Simulation summary

| formula | symmetry | theory | remark | calculated band gap [eV] | experiment |
|---|---|---|---|---|---|
| CaSm2Mo4O16 | C2/c, No. 15 | HSE06 | 4f levels left out | 4.95 | - |
| NiGa2Te4 | P-3m1, No. 164 | HSE06 | - | 0.90 | - |
| SnGe7O16 | Pmmm, No. 47 | HSE06 | - | 3.54 | - |
| Sc7NbMo12O48 | P1 | HSE06 | - | 0.64 | - |
| Li3CuFe2O6 | C2/m, No. 12 | HSE06 | - | 1.94 | - |
| Cs2Te3 | Cmc21, No. 36 | r2SCAN+rVV10 | - | 0.78 | - |
| YAlSiO5 | Pbam, No. 55 | HSE06 | - | 6.36 | - |
| Ba4Ti3O10 | Fmm2, No. 42 | HSE06 | - | 3.97 | - |
| Zr3SiO8 | I-42m, No. 121 | HSE06 | - | 5.66 | - |
| minrecordite CaZn(CO3)2 | - | HSE06 | - | 6.13 | - |
| half-Heusler TiPtSn | F-43m | HSE06 | - | 1.31 | - |
| K16Bi7InCl40 | Cm | HSEsol | - | 4.26 | - |
| PbSc16Ge15O56 | R-3m, No. 166 | HSE06 | - | 4.76 | - |
| SrTa2Nb2O6 | P4/mmm, No. 123 | HSE06 | - | 0.00 | - |
| Mg5TeSe4 | I-4m2, No. 119 | G0W0 with spin-orbit coupling | - | 3.66 | - |
| SrNb8O14 | Pbam, No. 55 | HSE06 | - | 0.92 | - |
| orthorhombic perovskite SrZrO3 | Pnma, No. 62 | evGW0 | - | 6.20 | - |
| BaCa7Ti8O24 | I-4m2, No. 119 | HSE06 | - | 3.76 | - |
| K3TmV2O8 | P-3m1, No. 164 | HSE06 | 4f levels left out | 4.98 | - |
| LiBiO2 | P4/nmm, No. 129 | HSE06 | - | 1.42 | - |
| Y16Al15RuO48 | P-1, No. 2 | r2SCAN0 | - | 3.59 | - |
| defect chalcopyrite CdGa2Se4 | I-4, No. 82 | HSE06 | - | 2.42 | band gap = 2.43 eV (single crystal, photoelectric measurements) |
| Ca4CoO6 | R-3c, No. 167 | HSE06 | - | 3.04 | - |
| YSb15Br48 | Cm | HSE06+D3 | - | 3.52 | - |
| CdSb2 | P-3m1 | HSE06 | - | 0.00 | - |
| Ca7MgTa32O88 | P312 | HSE06 | - | 5.09 | - |
| CsEr6CI12 | R-3, No. 148 | r2SCAN | 4f levels left out | 0.69 | - |
| Pb3CrO6 | Cmc21, No. 36 | HSE06 | - | 2.39 | - |
| Y4O4S3 | Amm2, No. 38 | HSE06 | - | 3.07 | - |
| SrAs2O6 | P-31m | r2SCAN | - | 4.32 | - |
| calcite CaCO3 | R-3c, No. 167 | DD-r2SCANH | - | 9.66 | - |
| PbCeV2O8 | I-4, No. 82 | r2SCAN+U | - | 0.82 | - |